First-principles data

Crystal; Symmetry; Case; Method; Remark; Result
Cs2PoAt6; Fm-3m; -; PBEsol; -; "polycrystalline Poisson's ratio ν (Hill average) 0.308; longitudinal sound speed in the polycrystalline material 1.738 km s⁻¹; v_t (polycrystal) 0.915 km s⁻¹; elastic-constant Debye temperature T_D 84.12 K"
SnVHf2Se8; P2/m, No. 10; 2D sheet, 1 layer; r²SCAN+rVV10; not the ground state; work function φ 5.93 eV
Sn5Pt2; R-3m, No. 166; -; PET-MAD-S 1.6 (machine-learned potential); -; volume per atom 24.0 Å^3/atom
Cu4PdMn; F-43m, No. 216; Vac_Cu^{0} defect, 24-atom cell; HISS; -; "electronic density of states near the Fermi level (within about 0.4 eV) 0.248 states/eV per atom; spin polarisation in the vicinity of the Fermi level -8.31 %; net μ_spin per cell 18.81 Bohr magnetons; largest on-site spin moment 4.623 Bohr magnetons"